Calculated properties

Within r2SCAN, Cu3 Si2 Sr1 (#12) is found to have a number of electrons in occupied 3d states per Cu atom of 9.7, a centre of gravity of the occupied Cu 3d states with respect to the Fermi energy of -3.47 eV, a number of electrons in occupied 3p states per Si atom of 3.6 and a centre of gravity of the occupied Si 3p states with respect to the Fermi energy of -3.05 eV.

Ca3 Ga2 Ge3 (#63) was studied in r2SCAN, where its number of electrons in occupied 4p states per Ge atom equals 3.3 and its centre of gravity of the occupied Ge 4p states with respect to the Fermi energy equals -2.78 eV.